Simulation summary

an In vacancy with added 3 H near the interface of amorphous HfO2 on amorphous In2O3, 3.0 Å into the amorphous In2O3 from interface 1 / HSE (remark: one site in one model; includes a wider rearrangement of the stack; a broken-symmetry spin state; not checked against measurements) / binding energy (positive if bound) relative to 3 free H atoms (charge +2 before and after): 13.42 eV
β-Si3N4(0001) functionalized with NH2 at 6.0/nm² and NH at 6.0/nm², band of the symmetric C-H stretch of CH2 bonded to two C (mixed with the C-H stretch of CH2 bonded to two C; one mode per cell) at the reacting site after the step Ru(chd)(CO)3 → Ru(chd)(CO)2* + CO (chd = 1,3-cyclohexadiene), 1.5 nm² cell / r²SCAN+rVV10 (remark: such values missed their lab check in r2SCAN+rVV10; the product may have lower forms) / harmonic wavenumber: 2970 cm-1 / anharmonic wavenumber (Morse estimate): 2833 cm-1 / harmonic wavenumber with D in place of H: 2165 cm-1
wurtzite aluminum nitride, Sc on the Al site neighboring the Al vacancy (Sc_Al–V_Al), net spin 2 μB at charge -1 and 1 μB at charge -2 / HSE (remark: such energies were too low in their lab check) / vertical emission energy if radiative (electron capture at charge -1): 2.48 eV / vertical photoionization energy (electron release from charge -2): 3.91 eV / vertical emission energy if radiative (hole capture at charge -2): 1.68 eV / vertical photoionization energy (hole release from charge -1): 3.11 eV
amorphous Ga-Zn oxide (Ga:Zn = 5:1), O atom (bonded to 2 Ga and 1 Zn at 1.82 to 2.02 Å), defect-free, quenched sample 5 / LAK on r²SCAN geometries (remark: such values missed their lab check; a learned potential made the glass) / quadrupole coupling C_Q of ¹⁷O: 3.46 MHz
diamond (carbon), Sn on a lattice site neighboring a native C interstitial (Sn_C–C_i), in its lowest form at each charge / r²SCAN (remark: depends on the cell's size; the spin is unsure) / lowest principal value of the elastic dipole (positive if it expands the crystal) (charge 0): 55.6 eV / middle principal value of the elastic dipole (positive if it expands the crystal) (charge 0): 64.5 eV / highest principal value of the elastic dipole (positive if it expands the crystal) (charge 0): 111.4 eV
amorphous oxide with a metal composition of In:Ga:Zn = 10:1:1, O atom (neighbours In at 2.06 Å (which has 5 O), In at 2.09 Å (6 O), In at 2.09 Å (6 O); 2.95 Å from the defect) at an O vacancy (charge 0; the missing O was bonded to 4 In; nearest metals In at 1.7 Å, In at 2.0 Å, In at 2.5 Å, In at 2.9 Å and Zn at 3.7 Å), 1 eV broadening, energy scale calibrated to ZnO's measured peak / LAK with a full core hole on r²SCAN geometries (remark: not checked against measurements; a learned potential made the glass) / peak cross-section of the O K-edge absorption (1st of 3 peaks): 0.88 Mb / peak cross-section of the O K-edge absorption (2nd of 3 peaks): 0.81 Mb / peak cross-section of the O K-edge absorption (3rd of 3 peaks): 0.45 Mb
wurtzite GaN (P63mc), B on Ga's site next to a vacancy of N, net spin 0 μB at charge +3 and 1 μB at charge +2 / HISS (remark: one charge is never the lowest (negative U); such barriers missed their lab check, and real ones can be far lower) / Marcus capture barrier (electron capture at charge +3): 0.61 eV / classical capture barrier from the configuration-coordinate curves (hole capture at charge +2): 0.02 eV / Marcus capture barrier (hole capture at charge +2): 0.02 eV
OH-terminated α-cristobalite SiO2(101) with 4.9 single Si-OH groups per nm², band of the C-H stretch of CH3 bonded to N (the lower in wavenumber of 2 such; 4 modes per cell) at the reacting site after the step O-SiMe3* + Sn(NMe2)4 → O-Sn(NMe2)3* + SiMe3(NMe2) (earlier: SiMe3(NMe2) binds at O-H and loses NMe2 as HNMe2), 1.6 nm² cell / GGA-PBEsol (remark: such values missed their lab check in r2SCAN+rVV10; the product may have lower forms) / harmonic wavenumber (intensity-weighted mean): 2881 cm-1
amorphous HfO2 layer between (110)-oriented tungsten electrodes with an additional 6.2 oxygen atoms per square nanometre, W atom (bonded to 1 N at 2.08 Å, 1 O at 2.37 Å and 6 W at 2.65 to 3.23 Å; bonded to the added N; in the electrode's outer plane) at N on O's site (1.3 Å outside the electrode's outer plane) in a stack / LAK ΔSCF on r²SCAN geometries (remark: atoms' shifts narrowly missed their lab check; one small model of the interface; the stack has a lower, rebuilt form) / core-level W 4f binding-energy shift (relative to the same atom without the defect): -0.01 eV
hafnium diboride (HfB2) (P6/mmm), hydrogen trapped by the boron vacancy, H next to 1 B / r²SCAN+rVV10 on rescaled r²SCAN geometries (remark: not checked against measurements) / binding energy of interstitial H to the vacancy (positive if they attract, without zero-point energy): 1.94 eV / binding energy of interstitial H to the vacancy (positive if they attract, with zero-point energy from r2SCAN): 2.02 eV
free-standing (011) slab of polar orthorhombic (Pca21) Hf0.5Zr0.5O2 with 8 cation layers, polar axis c, Hf and Zr in alternate planes, 1×2 cell, with 3 × (OH⁻ added on the positive face and H⁺ added on the negative face) per 75 Å² cell / r²SCAN+rVV10 (remark: not checked against measurements; it may have no barrier to the lower form; only metastable) / mean cation Bader charge in cation layer 2 (counted from the polarization's positive face): 2.67 e
amorphous In-Zn-O with In:Zn = 1:1, In atom (bonded to 5 O; 3.02 Å from the defect) at interstitial H (charge +1; as a hydroxyl; nearest metals Zn at 2.5 Å, Zn at 2.5 Å, In at 2.7 Å, In at 3.0 Å and In at 3.0 Å) / LAK on r²SCAN geometries (remark: such values missed their lab check, which had only other elements; a learned potential made the glass) / quadrupole coupling C_Q of ¹¹⁵In: 152 MHz
hydroxylated (-111) surface of monoclinic HfO2 with 2.3 terminal and 2.3 bridging OH groups per nm², I atom (in I3Si; bonded to Si, and to Hf of the surface) of reacted SiI4 (split into I3Si (on Hf and O) and I (on Hf)), coverage 0.76 per nm² / r²SCAN+rVV10 (remark: other products may be lower) / bond length I-Si: 2.46 Å / bond length I-Hf (to the surface): 3.30 Å / height above the adsorbate-free surface's top heavy atom: 1.6 Å
the reaction SiH2I2* → SiHI2* + H* on Si-terminated NbSi2(10-12) precovered with 16.3 F per nm², 1.53 nm² cell / optB88-vdW//rev-vdW-DF2 (remark: the same calculation in rev-vdW-DF2 missed its lab check on clean surfaces' barriers; the layer has a lower arrangement that the search missed; the surface itself rearranges; the layer rearranges into a higher form than its reference, and a lower one may exist; may include a further rebuilding of the surface; only an estimate, as no saddle converged) / energy of the transition state relative to the gas-phase reactant: 1.60 eV
amorphous oxide with a metal composition of In:Ga:Zn = 3:1:1, Zn atom (neighbours O at 1.98, 2.02 and 2.05 Å; H at 1.63 Å; nearest metal Ga at 2.90 Å; 1.63 Å from the defect) at interstitial H (charge -1; as H on metal; nearest metals Zn at 1.6 Å, Ga at 1.8 Å, In at 3.1 Å, In at 3.3 Å and In at 3.3 Å) / LAK ΔSCF on r²SCAN geometries (remark: not checked against measurements; a learned potential made the glass; usually not the lowest form at this charge; without the cell's charged background, about 0.2 eV higher per unit of positive charge) / core-level Zn 2p binding-energy shift (relative to its element's mean in the defect-free film): 0.01 eV
gas-phase ligand-exchange reaction Ga(CH3)3 + BBr3 → Ga(CH3)2Br + BBr2CH3 / transition-state theory with Eckart tunneling on PW6B95-D3(BJ)//ωB97X-D3(BJ) (remark: not checked against measurements) / log10 of the rate constant in cm³ molecule⁻¹ s⁻¹ (100 °C, high-pressure limit): -18.1 / log10 of the rate constant in cm³ molecule⁻¹ s⁻¹ (200 °C, high-pressure limit): -17.4 / log10 of the rate constant in cm³ molecule⁻¹ s⁻¹ (300 °C, high-pressure limit): -16.9 / log10 of the rate constant in cm³ molecule⁻¹ s⁻¹ (400 °C, high-pressure limit): -16.5
shorted capacitor of polar (Pca21) Hf0.5Zr0.5O2 (001) on Ti-ended TiN(111) and under Ir(111), 8 cation planes thick, ordered alloy, rock-salt TiN and fcc Ir strained to fit the film, abrupt single-domain model, polarization counted from cubic fluorite / RPBE on r²SCAN+rVV10 geometries (remark: not checked against measurements; the top electrode is strained by up to 6.9%) / difference between the polarities in the two interfaces' mean electron barrier (polarized up minus down): 0.71 eV / energy difference between the polarities (polarized up minus down): -1.61 J/m²
Zn-doped InAlP2 (P-4m2, 1.4×10²¹ cm⁻³, 12.5% of In sites substituted), ordered alloy, periodic array of neutral dopants, at the undoped r2SCAN lattice, no spin-orbit coupling / TASK on r²SCAN geometries (remark: the same calculation in HSE06 missed its lab check) / optical effective mass (undoped host with as many holes in jellium): 0.684 m_e / unscreened plasma energy (undoped host with as many holes in jellium): 1.66 eV
rhombohedral barium titanate, Sc on the Ti site (Sc_Ti) / HSE (remark: not checked against measurements) / highest stable charge: 1 e / lowest stable charge: -1 e
gaseous PtO2, name: platinum dioxide / G0W0@ωB97X-D3(BJ)//ωB97X-D3(BJ) (remark: not checked against measurements) / binding energy of occupied level 7 (counted from the highest, with levels of like energy grouped): 29.4 eV / binding energy of occupied level 8 (counted from the highest, with levels of like energy grouped): 31.6 eV
gaseous TiCl(NMe2)2, name: chlorobis(dimethylamido)titanium / binary-encounter-Bethe (BEB) theory on G0W0 levels//ωB97X-D3(BJ) (remark: not checked against measurements) / total electron-impact ionization cross section at 8 eV: 0.0592 Å² / total electron-impact ionization cross section at 10 eV: 0.571 Å² / total electron-impact ionization cross section at 12 eV: 1.60 Å² / total electron-impact ionization cross section at 15 eV: 4.30 Å² / total electron-impact ionization cross section at 20 eV: 9.77 Å² / total electron-impact ionization cross section at 30 eV: 17.5 Å²
amorphous In-Ga-Zn oxide (In:Ga:Zn = 1:3:2), Ga atom (bonded to 4 O; 3.66 Å from the defect) at an O vacancy holding two H (charge 0; as two H on metals; the missing O was bonded to 2 Ga and 2 Zn; nearest metals Zn at 1.9 Å, Ga at 2.0 Å, Ga at 2.1 Å, Zn at 2.4 Å and Zn at 3.4 Å) / LAK on r²SCAN geometries (remark: such values missed their lab check; a learned potential made the glass) / quadrupole coupling C_Q of ⁷¹Ga: -17.1 MHz
amorphous-phase HfF4, reaction Hf* + 4 F* + 3 Si(CH3)3(OCH3)(g) → Hf vacancy + HfF(OCH3)3(g) + 3 SiF(CH3)3(g) at a top Hf atom (originally bonded to 6 F), 1.39 nm² cell / ωB97M-V//r²SCAN+rVV10 (remark: r2SCAN+rVV10 missed its lab check on which materials etch; one site of one small amorphous model) / overall reaction energy per atom removed: 2.74 eV
(2×1)-reconstructed Si0.5Ge0.5(100) surface with each dimer atom capped by a single H, band of the antisymmetric Si-C stretch of CH3 bonded to Si (mixed with the rock of CH3 bonded to Si; 2 modes per cell) at the reacting site after the step Si-H* + SiMe3(NMe2) → Si-SiMe3* + HNMe2, 1.2 nm² cell / rev-vdW-DF2 (remark: one random arrangement of the alloy; the product may have lower forms) / harmonic wavenumber (intensity-weighted mean): 677 cm-1